Calculations on a substitutional Ba impurity at the Cs site in monoclinic CsCdAsSe3 (space group #14) with r2SCAN+rVV10 with HSE06 band edges yield a transition level above valence band (+1/-1) of 1.53 eV and a transition level below conduction band (+1/-1) of 1.29 eV.

With HSE06, we obtain for a substitutional F impurity at the O site in monoclinic Sr6Y2Ga4O15 (space group #5) (Wyckoff site 4c, atomic coordinates 0.07, 0.64, 0.69) a transition level above valence band (+1/-1) of 4.19 eV and a transition level below conduction band (+1/-1) of 1.04 eV.

Calculations on Te vacancy in CsLiHgTe2 (space group I-4m2) with DD-RSH-CAM (remark: further charges may be stable) yield a transition level above valence band (+2/0) of 0.90 eV, a transition level below conduction band (+2/0) of 1.05 eV, a transition level above valence band (0/-2) of 1.68 eV and a transition level below conduction band (0/-2) of 0.27 eV.

Calculations on the Sr self-interstitial in monoclinic Sr6SeS5 (space group #12) with r2SCAN+rVV10 with HSE06 band edges (remark: further charges may be stable) yield a transition level above valence band (+2/+1) of 3.08 eV and a transition level below conduction band (+2/+1) of 0.28 eV.